First-principles data

formula, space group, case, functional, remark, result, experiment
CH₃NH₃F, "R3m, No. 160", -, BSE on r2SCAN, -, linear dichroism at the N 1s absorption edge 6.466 Mb; redshift of the first nitrogen K-edge peak from the conduction band onset by the Bethe-Salpeter equation 0.9 eV, -
KAlAsH, "P3m1, No. 156", -, "at 0 K, r2SCAN", -, largest component of the clamped Pockels tensor 1.60 pm/V; max. n³r^S 22.6 pm/V; maximum clamped electro-optic figure of merit n³r/ε (ε along the field) 2.52 pm/V, -
vanadium molybdenum oxide (V₄MoO₁₃), "P1, No. 1", -, DFT-r2SCAN, -, ρ 3.62 g/cm^3; E_hull (compound itself excluded from the hull) 19 meV/atom; energy of cohesion 5.77 eV/atom, -
Tl₂Bi₂TeSe₃, "R3m, No. 160", -, "r2SCAN, of the electrons alone", -, index of refraction (n) 4.150; birefringence Δn 0.218, -
IrICl2, C2/m, -, DFT-HSE06, -, calculated energy gap 2.34 eV, -
Tm3ScTe6, C2/m, -, DFT-r2SCAN, 4f levels left out, calculated energy gap 0.73 eV, -
sodium orthophosphate, "P2₁/m, No. 11", -, DFT-r2SCAN, -, E_hull (compound itself excluded from the hull) 19 meV/atom, -
CaCd₃Ge₄P₈, "P4̄, No. 81", -, "r2SCAN, Reuss's bound at 300 K", -, r2SCAN Reuss-averaged bulk modulus at 300 K 66.4 GPa, -
strontium copper scandium oxide (Sr₂CuScO₄), "P4/mmm, No. 123", -, DFT-r2SCAN, -, V/N 16.0 A^3/atom, -
lanthanum zinc gallium iodide (La₂ZnGaI), "P6̄m2, No. 187", -, DFT-r2SCAN, -, formation energy per atom -0.96 eV/atom, -
intermetallic Li₃Ga₂, "R3̄m, No. 166", -, r2SCAN with the coupling to phonons, -, linear specific heat coefficient at the r2SCAN level 2.86 mJ/(mol K²), -
technetium trioxide fluoride, "P2₁/c, No. 14", -, r2SCAN+rVV10, -, net magnetic moment μ 0.00 μ_B/atom, -
Tl2Sr2O3, R-3m, -, DFT-HSE06, -, calculated energy gap 2.72 eV, -
Lu₂S₂BrCl, "Pmm2, No. 25", -, derived from perturbation theory for the dielectric response (r2SCAN), -, largest minus intermediate principal index of refraction 0.067, -
SnTe, Pnma, -, vdW-DF-cx, -, ρ 6.66 g/cm^3; E_hull (compound itself excluded from the hull) 21 meV/atom; D(EF) 0.03 per eV per atom, SnTe (Fm-3m): density 6.48 g/cm³
Ag2Ta3TeS6, Amm2, -, DFT-r2SCAN, -, "lowest of the three principal plasma energies 1.79 eV; planar-surface αs 64 %; T_vis (daylight, 200 nm thick film) 0.0 %", -
K₃Nb₃O₆(BO₃)₂, "P31m, No. 157", -, DFT-r2SCAN, -, formation energy per atom -2.75 eV/atom, -
LiY₃SiSe₆S, "P6₃, No. 173", -, DFT-r2SCAN, -, formation energy per atom -1.71 eV/atom, -
Be₂Sb₂O₅, "C2/c, No. 15", -, DFT-r2SCAN, -, ρ 5.34 g/cm^3; E_hull (compound itself excluded from the hull) 222 meV/atom; energy of cohesion 4.87 eV/atom, -
CdCN2, R-3m, "gap: HSE06, wavelength: 589, thickness: 500", DFT-r2SCAN, -, calculated Kane parameter Ep for the transition across the lowest direct bandgap 0.00 eV, -
neodymium copper arsenide (Nd₄Cu₃As₈), "P4̄2m, No. 111", -, DFT-r2SCAN, 4f moments left out, net magnetic moment μ 0.00 μ_B/atom, -
Sr(OCN)₂, "Fdd2, No. 43", -, DFT-r2SCAN, -, net magnetic moment μ 0.00 μ_B/atom, -
copper niobium sulfide (CuNbS₂), "P6₃mc, No. 186", -, DFT-HSE06, -, formation energy per atom -1.00 eV/atom, -
LaRu2Si2, I4/mmm, -, DFT-PBEsol, -, ρ(300 K) for 8 nm × 8 nm wire 17.8 μΩ cm, -